Calculated properties

At the PBEsol level, yttrium-doped wurtzite Al0.75Sc0.25N (16.7% of cation sites) ((0001) layer under equibiaxial strain of -2%, one Al28Sc12Y8N48 special quasi-random cell, domain-wall-free polarity inversion through the h-BN-like layered structure) (remark: the same calculation in r2SCAN+rVV10 missed its lab check; real films switch at far lower fields) shows an Ec,int from the path's maximum slope, forward direction of 32.0 MV/cm and a theoretical intrinsic coercivity from the steepest slope of the polarization-reversal path, backward of 31.5 MV/cm. At the r2SCAN level, a Zn atom (bonded to 4 O; 3.24 Å from the defect) at an O vacancy holding one H (charge -1; as H on metal; the missing O was bonded to 1 Ga and 3 Zn; nearest metals Ga at 1.7 Å, Zn at 2.0 Å, Zn at 2.5 Å, Zn at 2.6 Å and Zn at 3.3 Å) in In-Ga-Zn oxide (amorphous, 1:1:4 metal atomic ratio) (remark: not checked against measurements; a learned potential made the glass; it may ionize in a larger cell; metals trap two of the electrons, and in HSE06 such forms are almost never as stable as charge +1; includes a lasting rearrangement of the glass; without the cell's charged background, about 0.2 eV higher per unit of positive charge; with the core hole its sign may differ) shows an initial-state Zn 1s core-level binding energy shift relative to the Zn average in the defect-free film of 0.01 eV and an initial-state ΔBE(Zn 1s) vs. the same atom without the defect of 0.14 eV.